When the reaction Co(CH2CHCH2)(CO)3* → Co(CO)3* + CH2CHCH2* on Co/Si-terminated CoSi(100) is calculated with harmonic transition-state theory on RPBE//rev-vdW-DF2, the log10 of the forward rate constant in s⁻¹ (200 °C) is 2.4, the log10 of the forward rate constant in s⁻¹ (300 °C) is 4.4, the log10 of the forward rate constant in s⁻¹ (400 °C) is 5.8, the log10 of the backward rate constant in s⁻¹ (300 °C, per site at unit coverages) is -13.5 and the log10 of the reaction probability per collision from the gas (300 °C) is -14.1. When cubic SiC (3C, F-43m) with 3.12% of the carbon atoms replaced by phosphorus (1.5×10²¹ cm⁻³) (periodic neutral impurities, r2SCAN lattice of the undoped host, spin-orbit coupling neglected) is calculated with TASK on r2SCAN geometries (remark: not checked against measurements), the shift on doping of the lowest level into which the conduction band edge splits is -0.356 eV, the spectral weight of the lowest level into which the conduction band edge splits is 33 %, the shift on doping of the second-lowest level into which the conduction band edge splits is -0.040 eV and the spectral weight of the second-lowest level into which the conduction band edge splits is 66 %. We ran r2SCAN+rVV10 on the removal of one surface atom as HfCl4(g) on hydroxylated monoclinic HfO2(001), with 7.6 bridging OH per nm², after replacing 5.7 OH per nm² by Cl (1.05 nm² cell) (remark: not checked against measurements; an upper bound) and found that its removal energy (at the easiest site found, with any ligands taken from the surface) is 4.17 eV. We ran r2SCAN meta-GGA on a pair made of an interstitial H atom and Al replacing Ga in alpha-gallium mononitride (charge +1, Cs symmetry, local vibrational mode: the 3rd highest of 6, in a phonon gap) (remark: its lab check passed, but had no case like this) and found that its harmonic wavenumber is 514 cm-1. When ZrAl3-type Pd3Tl (space group #139) (r2SCAN-optimized geometry) is calculated with HSE06 + Boltzmann transport with a constant relaxation time (remark: the same calculation in r2SCAN missed its lab check on Hall coefficients for a constant mean free path), the ordinary weak-field Hall coefficient at 295 K (negative if electron-like) (field along a) is 9.27 ×10⁻¹⁰ m³/C, the ordinary weak-field Hall coefficient at 295 K (negative if electron-like) (field along c) is 0.356 ×10⁻¹⁰ m³/C and the ordinary weak-field Hall coefficient at 295 K (negative if electron-like) (averaged over directions) is 6.30 ×10⁻¹⁰ m³/C. When the reaction EtSH → SH* + C2H5* (EtSH = ethanethiol) on clean TiN(100) surface (lateral cell area: 1.16 nm²) is calculated with rev-vdW-DF2//r2SCAN+rVV10 (remark: r2SCAN+rVV10 missed its lab check on barriers; a lower path may exist), the activation barrier (from the adsorbed state) is 1.03 eV and the transition-state energy (relative to the separated reactants) is 0.28 eV. When an O atom (bonded to 3 In; to 4 In without the defect; 3.81 Å from the defect) at an O vacancy (charge 0; the missing O was bonded to 4 In; nearest metals In at 1.6 Å, In at 1.8 Å, In at 2.2 Å, In at 2.5 Å and In at 3.6 Å) in a-In2O3 is calculated with HSE06 on r2SCAN geometries (remark: such values missed their lab check; a learned potential made the glass), the quadrupole coupling C_Q of ¹⁷O is 4.61 MHz. We ran GGA-PBEsol on the band of the scissor of NH2 bonded to Si (one mode per cell) at the reacting site after the step N-HfCl3* + NH3 → N-HfCl2(NH2)* + HCl (earlier: HfCl4 binds at N-H and loses Cl as HCl) on β-Si3N4(0001) with 6.0 NH2/nm² and 6.0 NH/nm² (lateral cell size 1.5 nm²) (remark: not checked against measurements; the product may have lower forms; rough, from few k-points) and found that its infrared intensity (per cell, summed over both in-plane directions) is 19 km/mol. When the Mn_Al + O_i defect complex in Al (aluminium) (space group #225) (108-site cell, d_pair = 4.35 Å, 1 host neighbor in common, CN(O–Al) = 4) is calculated with PBEsol on rescaled r2SCAN geometries (remark: not checked against measurements; takes r2SCAN's k-mesh correction, which is too large for this functional; may not be converged with the k-mesh), the binding energy (positive if they attract) is 0.052 eV. We ran r2SCAN ΔSCF on La on Zr's site in HfZrO4 (space group Pc) (polar orthorhombic phase, Hf and Zr in alternate (001) planes, charge -1, atom: O with 1 Hf at 2.01 Å, 1 Zr at 2.05 Å and 1 La at 2.22 Å, 2.2 Å from the defect) (remark: such values missed their lab check) and found that its core-level O 1s binding-energy shift (relative to the same site in the perfect crystal) is -0.41 eV, its core-level O 1s binding-energy shift (relative to the mean over O's sites in the perfect crystal) is -0.63 eV, its initial-state part of the O 1s shift (relative to the same site in the perfect crystal) is -0.49 eV and its final-state (screening) part of the O 1s shift (relative to the same site in the perfect crystal) is 0.08 eV. We ran r2SCAN with HSE06 band edges on Ru on Nb's site in ferroelectric LiNbO3 (space group R3c) (remark: a further charge may be stable) and found that its highest stable charge is 3 e and its lowest stable charge is -3 e. We ran HSE06 on r2SCAN geometries on an O atom (neighbours Ga at 1.83 Å (which has 4 O), Ga at 1.97 Å (5 O), Zn at 2.00 Å (3 O); 3.5 Å from the defect) at an O vacancy holding one H (charge 0; as H on metal; the missing O was bonded to 3 Ga; nearest metals Ga at 1.8 Å, Ga at 1.9 Å, Ga at 2.8 Å, Ga at 2.9 Å and Zn at 3.4 Å) in amorphous Ga-Zn-O with Ga:Zn = 5:1 (remark: not checked against measurements; a learned potential made the glass; the structure isn't a minimum in HSE06; this form is never the stable one in HSE06) and found that its isotropic ¹⁷O hyperfine coupling is -26.7 MHz, its principal ¹⁷O hyperfine value (smallest in size) is -21.4 MHz, its principal ¹⁷O hyperfine value (middle in size) is -21.4 MHz and its principal ¹⁷O hyperfine value (largest in size) is -37.3 MHz. We ran ωB97X-D3(BJ) on a ligand-transfer intermediate in the gas-phase reaction Al(CH3)3 + BH3 → AlH(CH3)2 + BH2CH3 (total spin 0, having both the existing and the new bonds) and found that its Al-C distance (bond that the reaction breaks) is 2.17 Å, its Al-C Mayer bond order (bond that the reaction breaks) is 0.42, its B-H distance (bond that the reaction breaks) is 1.29 Å, its B-H Mayer bond order (bond that the reaction breaks) is 0.51, its Al-H distance (bond that the reaction forms) is 1.73 Å and its Al-H Mayer bond order (bond that the reaction forms) is 0.44. We ran DD-PBE0 on HSE06 geometries on Si on Zr's site in monoclinic ZrO2 (space group P21/c) (charge +1, spin 1/2, about C1 symmetry, nucleus: O with 3 Zr at 2.07 to 2.18 Å and 1 O at 2.38 Å, 2.38 Å from the atom with the most spin) and found that its isotropic ¹⁷O hyperfine coupling a is -32.2 MHz, its axial ¹⁷O hyperfine coupling b (A∥ = a + 2b) is -28.1 MHz, its quadrupole coupling eQVzz/h of ¹⁷O is -2.28 MHz and its net spin on the atom (in its Voronoi cell) is 0.169 electrons. When the Al(CH3)2 + RhCl3 → Al(CH3)2Cl + RhCl2 reaction with all species adsorbed on Al/Rh-terminated RhAl(110) is calculated with r2SCAN+rVV10//rev-vdW-DF2 (remark: this method puts whole depositions too far uphill), the reaction energy (each species adsorbed separately) is -0.90 eV. When the gas-phase reaction CH3C(O)OH + Si(OCH3)(OSiH3)3 → CH3OH + Si(OSiH3)3(OC(O)(CH3)) (second reactant: a molecular model of a methoxy group; surface modeled: silica) is calculated with r2SCAN-D4//ωB97X-D3(BJ) (remark: not checked against measurements), the activation enthalpy at 298 K (from separated reactants, singlet path) is 13.5 kJ/mol. We ran r2SCAN+rVV10 on the band of the symmetric Si-H stretch of SiH3 bonded to Si (one mode per cell) at the reacting site after the step Si2H6(g) → SiH3* + SiH3* (at neighbouring atoms of two dimers in one row (bare Si and bare Ge)) on otherwise H-passivated Si(001)-(2×1) surface (lateral cell size 2.4 nm²) (remark: the product may have lower forms) and found that its harmonic wavenumber is 2190 cm-1, its anharmonic wavenumber (Morse estimate) is 2113 cm-1 and its harmonic wavenumber with D in place of H is 1559 cm-1. We ran HSE06 on r2SCAN+rVV10 geometries on a free-standing α-Ga2O3(01-12) thin film (corundum, R-3c, 4 cation layers) (indices based on a 5.0 × 5.0 × 13.4 Å unit cell, bare surfaces) (remark: not checked against measurements; the k-mesh can miss a band edge) and found that its electron affinity (from the bulk band edge, mean of both faces) is 3.23 eV. When Rb2 Sb4 Zn5 (space group #63) (r2SCAN-relaxed structure, b < a < c) is calculated with PBEsol + Boltzmann transport with a constant relaxation time (remark: the same calculation in r2SCAN missed its lab check on Hall coefficients for a constant mean free path; without dispersion, so weakly bound layers or chains may lie too far apart; its Fermi surface is small, so slight doping could change this greatly; it has a gap, or nearly one, in some functional, so may be no metal; a component's sign depends on the scattering that is assumed; so anisotropic that a polycrystal's value can lie far from the mean), the ordinary weak-field Hall coefficient at 295 K (negative if electron-like) (field along a) is -282 ×10⁻¹⁰ m³/C, the ordinary weak-field Hall coefficient at 295 K (negative if electron-like) (field along b) is -214 ×10⁻¹⁰ m³/C, the ordinary weak-field Hall coefficient at 295 K (negative if electron-like) (field along c) is -187 ×10⁻¹⁰ m³/C and the ordinary weak-field Hall coefficient at 295 K (negative if electron-like) (averaged over directions) is -228 ×10⁻¹⁰ m³/C. When 1/2[1-10](110) slip in Pt (platinum) (space group #225) is calculated with LDA on r2SCAN geometries (remark: not checked against measurements), the unstable stacking fault energy (relaxed only along the normal) is 711 mJ/m². When BCl3 adsorbed on a-Al2O3 (7.2 OH/nm²) (10 Pa gas pressure, 1.11 nm² cell) is calculated with transition-state theory on optB88-vdW//r2SCAN+rVV10 (remark: not checked against measurements; includes a surface proton's move; one patch of a glass that a learned potential made; the slab has a lower form), the log10 of the equilibrium fractional coverage by the intact molecule, ignoring reactions (250 °C) is 0.0. We ran r2SCAN+rVV10//rev-vdW-DF2 on the decomposition of surface-bound CHCC to surface-bound CH and C2 on silicon-terminated CoSi2(111) (remark: the same calculation in rev-vdW-DF2 missed its lab check) and found that its activation barrier from the adsorbed reactant is 1.46 eV. We ran scalar-relativistic PBE0 on the arsenic–hafnium neutral-atom pair in isolation (head-on approach along the lowest potential curve found, at the stated c.m. energy) (remark: not checked against measurements) and found that its distance of closest approach (at 300 eV) is 0.895 Å, its distance of closest approach (at 1000 eV) is 0.666 Å and its distance of closest approach (at 3000 eV) is 0.4898 Å. We ran transition-state theory on rev-vdW-DF2//r2SCAN+rVV10 (no better than guessing on published processes) on the initial uptake of HfCl4 with no inhibitor on adsorbate-free NiAl(110) paired with non-crystalline SiO2 bearing 4.1 OH per square nanometre (precursor pressure of 10 Pa) (remark: this method missed its lab check on sticking probabilities; first steps on ideal surfaces, not a film's selectivity; one patch of a glass that a learned potential made; the limits are for a further step that takes 1 s or no time; the slab has a lower form; this approach missed its lab check on selectivity; uptake on NiAl(110) may be too high) and found that its lower limit of log10 of the uptake rate on NiAl(110) over that on SiO2 (150 °C) is -5.7, its lower limit of log10 of the uptake rate on NiAl(110) over that on SiO2 (250 °C) is -7.3, its lower limit of log10 of the uptake rate on NiAl(110) over that on SiO2 (350 °C) is -8.1, its upper limit of log10 of the uptake rate on NiAl(110) over that on SiO2 (150 °C) is 0.1, its upper limit of log10 of the uptake rate on NiAl(110) over that on SiO2 (250 °C) is 0.4 and its upper limit of log10 of the uptake rate on NiAl(110) over that on SiO2 (350 °C) is 1.0. When one Sc atom on a perfect, vacancy-free 1H-NbS2 ML sheet (freestanding) is calculated with r2SCAN+rVV10 on rev-vdW-DF2 geometries (remark: this method missed its lab check; noisy, as this method makes the sheet falsely magnetic), the binding energy (at its deepest site, against the free atom, positive if bound) is 6.69 eV and the energy relative to the free atom (at the transition state for passing through) is -2.65 eV. We ran ωB97M-V/C-PCM//B3LYP-D4 on the aqueous cleavage of the Ge-Si bond of Ge(OSiH3)3-SiH3 (a cluster model of SiGe under its native oxide) by water (in neat water with 3 additional explicit waters, direct route without adduct formation) (remark: this method missed its lab check; the change with temperature is unreliable; ωB97M-V's barriers for Ge and SiGe are far above those from measured etch rates) and found that its log10 of the Eyring rate per bond in s⁻¹ (80 °C, in pure water) is -17.0 and its log10 of the Eyring rate per bond in s⁻¹ (160 °C, in pure water) is -13.1. We ran scalar-relativistic r2SCAN on an isolated pair of neutral He and O atoms (lowest electronic state found, spin-unrestricted) and found that its net number of unpaired spins (0.05 Å apart) is 0.00, its net number of unpaired spins (0.07 Å apart) is 0.00, its net number of unpaired spins (0.1 Å apart) is 0.00, its net number of unpaired spins (0.125 Å apart) is 0.00, its net number of unpaired spins (0.15 Å apart) is 0.00 and its net number of unpaired spins (0.2 Å apart) is 0.00. When ZrSi2-type hafnium disilicide is calculated with RPBE (remark: not checked against measurements), the ballistic conductance per area (across the (111) plane) is 0.389 ×10¹⁵ S/m² and the ballistic conductance per area (mean over all planes) is 0.350 ×10¹⁵ S/m². When the aqueous reaction HOOCCOOH + Sn(OH)3(OIn(OH)2(H2O)) → In(OH)2(OC(O)(C(O)(OH)))(H2O) + Sn(OH)4 (un-ionized molecules at 1 M in pure water, without explicit solvation) is calculated with DLPNO-CCSD(T)/CBS//B3LYP-D4 plus ωB97M-V/SMD solvation (remark: checked against only a few measurements), the Gibbs energy of reaction at 25 °C is -37.6 kJ/mol. We ran r2SCAN meta-GGA on a Zn atom (bonded to 5 O; 2.77 Å from the defect) at interstitial H (charge +1; as a hydroxyl; nearest metals Ga at 2.4 Å, Zn at 2.5 Å, Zn at 2.7 Å, Zn at 2.8 Å and Ga at 3.0 Å) in a-InGaZnO4 (remark: such values missed their lab check; a learned potential made the glass) and found that its quadrupole coupling C_Q of ⁶⁷Zn is -33.7 MHz and its field-gradient asymmetry η is 0.20. We ran ωB97M-V//ωB97X-D3(BJ) on gaseous FeO2 (name: iron dioxide) (remark: a ground state's spin is unsure) and found that its ground-state spin multiplicity is 5. When aluminum-doped TiO2 anatase (2 Al in place of titanium and 1 vacant oxygen site in 8 formula units) (lowest arrangement found, (101) film at 0% biaxial strain, space group P-1, the ideal anatase cell's axes, single domain at 0 K and fixed strain) is calculated with DFT-LDA (remark: the same calculation in r2SCAN+rVV10 missed its lab check; the anatase cell is partly reconstructed; for one orientation of the dopants; its symmetry isn't settled), the permittivity between fields of ±1 MV/cm (normal to the film) is 16.2, the polarization induced by 1 MV/cm (normal to the film) is 1.35 μC/cm² and the energy density stored at 1 MV/cm (normal to the film) is 0.68 J/cm³.